Simulation summary

atomic fluorine incorporated interstitially just below the Si-terminated (111) facet of NiSi2, least strongly bound atom of the F adlayer (5.9 nm⁻², 3 per cell), lowest-energy site at a depth of 2.58 to 5.16 Å, other adatoms remaining on the surface by rev-vdW-DF2 -> height of F above the clean surface's top atoms -5.46 Å, distance from F to the nearest Si 2.30 Å, distance from F to the nearest Ni 2.73 Å, distance from F to the nearest other F of the layer 7.61 Å, Bader charge of F -0.90 e
the transition state for diffusion of F into the Si/Ti-terminated Ti5Si3(0001) surface, the most weakly bound atom of an adsorbed layer of 10.4 F atoms/nm² (5 per cell), with the others left on the surface, between its most stable site on the surface and that up to 2.15 Å deep by rev-vdW-DF2 -> height of F above the clean surface's top atoms 0.56 Å, distance from F to the nearest Ti 1.94 Å, distance from F to the nearest F 2.38 Å, distance from F to the nearest other F of the layer 2.38 Å, Bader charge of F -0.78 e
interstitial F in the Rh(110) subsurface, energetically most favourable site 2.15–4.3 Å into the slab, at 1.6 F atoms per square nanometre by rev-vdW-DF2 -> height of F above the clean surface's top atoms -3.65 Å, distance from F to the nearest Rh 1.98 Å, Bader charge of F -0.63 e
transition state for diffusion of F into the Si/Ti-terminated C54-TiSi2(131) surface, axes a < b < c, the most weakly bound atom of an adsorbed layer of 9.5 F atoms/nm² (7 per cell), with the others left on the surface, between its most stable site on the surface and that up to 2.15 Å deep by rev-vdW-DF2 (remark: the saddle leads to a state with another adatom moved) -> height of F above the clean surface's top atoms -1.42 Å, distance from F to the nearest Si 1.82 Å, distance from F to the nearest Ti 2.08 Å, distance from F to the nearest other F of the layer 3.81 Å, Bader charge of F -0.94 e
atomic fluorine incorporated interstitially just below the Si-terminated (021) facet of ZrSi2, axes c < a < b, 1.6×10¹⁴ F atoms/cm², most stable site at most 2.58 Å deep by rev-vdW-DF2 -> height of F above the clean surface's top atoms -2.39 Å, distance from F to the nearest Si 1.83 Å, distance from F to the nearest Zr 2.24 Å, Bader charge of F -0.93 e
F/Pt(111), least tightly bound of 2 adsorbed F per cell (4.2 per nm²), on its energetically most favorable site, with the others kept on the surface by rev-vdW-DF2 -> height of F above the clean surface's top atoms 2.00 Å, distance from F to the nearest Pt 1.97 Å, distance from F to the nearest other F of the layer 3.16 Å, Bader charge of F -0.49 e